Simulation summary

| Crystal | Space group | System | Method | Remark | Result |
|---|---|---|---|---|---|
| Na2TiF6 | P-31m | neutral Na vacancy, 27-atom cell | rMS-RPBEl | - | total magnetic moment per cell 1 Bohr magnetons; maximum site-projected spin moment 0.157 Bohr magnetons |
| RbLaMo2O8 | P4/nnc | neutral Mo vacancy, 24-atom cell | PBEsol+SOC | - | total magnetic moment per cell 1.995 Bohr magnetons; maximum site-projected spin moment 0.394 Bohr magnetons; largest single-atom μ$_{orb}$ (magnitude) 0.001 Bohr magnetons |
| monoclinic Mg$_2$Ga$_3$AlO$_8$ | C2/m, No. 12 | neutral Mg vacancy defect (Vac$_{Mg}$), 28-atom cell | DFT (PBEsol) | - | total magnetic moment per cell 2 Bohr magnetons; maximum site-projected spin moment 0.343 Bohr magnetons |
| PdGeS$_3$ | - | substitutional Fe impurity at the Pd site (Fe$_{Pd}$) in a sheet, 1 in 4 | PBEsol+SOC | doubtful: the moment doesn't fit the electron count, so bands are partly filled on this k-mesh | total magnetic moment per cell 1.881 Bohr magnetons; maximum site-projected spin moment 1.678 Bohr magnetons; largest single-atom μ$_{orb}$ (magnitude) 0.093 Bohr magnetons |
| orthorhombic CaAg$_2$GeF$_8$ | Cmmm, No. 65 | neutral F vacancy defect (Vac$_{F}$) (3-fold site), 24-atom cell | DFT (PBEsol) | doubtful | total magnetic moment per cell 0.185 Bohr magnetons; maximum site-projected spin moment 0.031 Bohr magnetons |
| thortveitite (scandium pyrosilicate) | C2/m, No. 12 | substitutional Gd impurity at the Sc site (Gd$_{Sc}$), 1 in 8 | MS0 | - | total magnetic moment per cell 7 Bohr magnetons; maximum site-projected spin moment 6.824 Bohr magnetons |
| rhombohedral ordered MoS$_{1.5}$Se$_{0.5}$ | R3m, No. 160 | substitutional I impurity at the Se site (I$_{Se}$) (site 1 of 2), 1 in 6 | DFT-LDA | doubtful | total magnetic moment per cell 0.000 Bohr magnetons; maximum site-projected spin moment 0.000 Bohr magnetons |
| monoclinic ScCu$_4$In$_3$O$_8$ | P2/m, No. 10 | neutral In vacancy defect (Vac$_{In}$) (site 2 of 3), 32-atom cell | GAM | - | total magnetic moment per cell 3 Bohr magnetons; maximum site-projected spin moment 0.251 Bohr magnetons |
| beta-magnesium molybdate | - | substitutional P impurity at the Mg site (P$_{Mg}$) (site 2 of 2), 1 in 4 | DFT (PBEsol) | - | total magnetic moment per cell 1 Bohr magnetons; maximum site-projected spin moment 0.194 Bohr magnetons |
| rhombohedral LiAg$_2$BiCl$_6$ | R3, No. 146 | neutral Ag vacancy defect (Vac$_{Ag}$) (site 1 of 2), 30-atom cell | DFT-LDA | doubtful | total magnetic moment per cell 0.005 Bohr magnetons; maximum site-projected spin moment 0.001 Bohr magnetons |
| L12 Ni3Fe | Pm-3m | Al substituting for Ni, 1 in 24 | BEEF-vdW | doubtful | total magnetic moment per cell 36.58 Bohr magnetons |
| trigonal Rb$_2$Sb$_2$Al$_2$O$_7$ | P-3m1, No. 164 | substitutional Cl impurity at the O site (Cl$_{O}$) (5-fold site), 1 in 14 | r2SCAN meta-GGA | - | total magnetic moment per cell 1 Bohr magnetons; maximum site-projected spin moment 0.305 Bohr magnetons |
| cubic indium mononitride (InN) | F-43m, No. 216 | substitutional Ni impurity at the In site (Ni$_{In}$), 1 in 16 | DFT (PBEsol) | - | total magnetic moment per cell 2.926 Bohr magnetons; maximum site-projected spin moment 1.550 Bohr magnetons |
| trigonal Hg$_2$Zn$_4$SeTe$_5$ | P3m1, No. 156 | neutral Te vacancy defect (Vac$_{Te}$) (site 3 of 5), 36-atom cell | r2SCAN meta-GGA | doubtful: the cell, or its vacuum, may be too small for this result | total magnetic moment per cell 0.222 Bohr magnetons; maximum site-projected spin moment 0.044 Bohr magnetons |
| orthorhombic MgZn$_6$O$_7$ | Imm2, No. 44 | neutral Zn vacancy defect (Vac$_{Zn}$) (site 1 of 3), 28-atom cell | r²SCAN+D3(BJ)-ATM | - | total magnetic moment per cell 1.976 Bohr magnetons; maximum site-projected spin moment 0.391 Bohr magnetons |
| scheelite strontium tungsten oxide | - | substitutional Ir impurity at the W site (Ir$_{W}$), 1 in 4 | PBEsol+SOC | - | total magnetic moment per cell 1.028 Bohr magnetons; maximum site-projected spin moment 0.444 Bohr magnetons; largest single-atom μ$_{orb}$ (magnitude) 0.163 Bohr magnetons |